{"compound": "TiTaWAl intermetallic", "space_group": "F-43m", "method": "PBEsol", "bulk modulus [GPa]": 191}
{"compound": "Ge₃AsP₂", "space_group": "C2/m", "system": "Sb_Ge (next to 1 Ge and 3 P), 1 in 18", "method": "HSE06+D3(BJ)", "remark": "doubtful: it includes the strain energy of another functional's geometry", "substitution energy [eV]": 1.56}
{"compound": "calcium platinum palladium silicide Ca₂Pt₃PdSi₄", "space_group": "C222", "system": "Pd_Pt⁰ (4-fold site), 30-atom cell, from the pure elements", "method": "HSE06", "remark": "doubtful: it includes the strain energy of another functional's geometry", "formation energy [eV]": 0.45}
{"compound": "CdZn3S2Se2", "space_group": "Pm", "system": "neutral Se vacancy (next to 4 Zn), 32-atom cell", "method": "LDA", "calculated widest gap near the Fermi level [eV]": 1.502, "calculated gap between filled and empty levels [eV]": 1.502}